the reaction CH3CH(CH3)OH* → CH3C(CH3)OH* + H* on Rh(111) precovered with 9.9 F per nm², 1.01 nm² cell
functional: RPBE//rev-vdW-DF2
remark: the barrier may be too high, as the path starts above the reactants' lowest state; only an estimate, as no saddle converged
intrinsic activation energy of the surface step, from the adsorbed reactant: 1.47 eV
TS energy shift, covered minus clean surface, gas-referenced: 0.08 eV

a single Mg adatom at a B step (with a triangular microfacet) of Pt(111)
functional: DFT (PBEsol)
remark: the same calculation in r2SCAN+rVV10 missed its lab check on metal adatoms
step-foot adsorption energy, E_ads = E(slab+atom) − E(slab) − E(atom): -3.890 eV

amorphous HfO2 with a surface OH density of 6.7 nm⁻², N atom (bonded to 2 C and Si, and to Hf of the surface) of intact adsorbed SiH3(NMe2), 0.84 nm⁻² coverage
functional: HSE06 ΔSCF on r²SCAN+rVV10 geometries
remark: not checked against measurements; one small patch, and a learned potential made the glass
core-level N 1s binding-energy shift (relative to N bonded to 2 C and Si in gaseous SiH3(NMe2)): -0.41 eV

CH3Br/Mo5Si3(110) (Si-terminated)
functional: RPBE//rev-vdW-DF2
remark: the same calculation in rev-vdW-DF2 missed its lab check
energy of adsorption (negative = exothermic): 0.13 eV
formation energy (gas-phase references: CH4, HBr, H2): 0.96 eV

Al(CH3)2Cl(ads) → Al(CH3)2(ads) + Cl(ads) on Al3Ta(110) (Al termination, Br precoverage 7.2 nm⁻²), simulation cell of 1.4 nm² in the surface plane
functional: harmonic transition-state theory on r²SCAN+rVV10//rev-vdW-DF2
remark: the same calculation in rev-vdW-DF2 missed its lab check on clean surfaces' barriers; the surface itself rearranges; the layer rearranges into a lower form than its reference; the layer has a lower arrangement that the search missed; counts from the reactant's rearranged layer; may include a further rebuilding of the surface; may be too fast, as any rise to the separated fragments isn't counted
log10 k_fwd (s⁻¹) at 200 °C: 5.6
log10 k_fwd (s⁻¹) at 300 °C: 6.9
log10 k_fwd (s⁻¹) at 400 °C: 7.8

first transition state in the aqueous cleavage of the Si-N bond of SiF2-NH in the ring SiF2NH(SiH2NH) (a cluster model of silicon nitride) by HF, 3 further explicit waters, etchant at 1 mol/L, associative path; at this point: Si-F forms and H transfer
functional: B3LYP-D4/C-PCM
Si(central)–N(leaving) bond length: 1.722 Å
magnitude of the imaginary vibrational frequency: 197 cm⁻¹
internuclear distance of the nascent Si–F bond: 2.349 Å
angle between the incoming and leaving groups at the reaction center: 81 deg

beta-Ga2O3 in C2/m, monoclinic, defect pair of a Zn atom occupying a Ga lattice site and a N atom occupying an O lattice site, most favourable atomic arrangement for each defect charge
functional: r2SCAN meta-GGA
remark: the pair may not be bound; not checked against measurements
minimum eigenvalue of the elastic dipole tensor P(q = -2), electron chemical potential at the VBM (positive for a defect that expands the host): 8.3 eV
middle principal elastic dipole moment at charge -2, Fermi level at VBM (sign convention: positive expands the crystal): 10.6 eV
P_1 in the -2 charge state for E_F = E_v (elastic dipole principal values ordered P_1 ≥ P_2 ≥ P_3, positive for dilatation of the crystal): 10.8 eV

the gas-phase ligand exchange Sn(CH3)Cl + Al(CH3)3 → Sn(CH3)2 + Al(CH3)2Cl
functional: ωB97X-D3(BJ)
entropy of reaction at 298 K and 1 bar: 1.9 J/(mol K)
zero-point vibrational energy contribution to the heat of reaction: 1.5 kJ/mol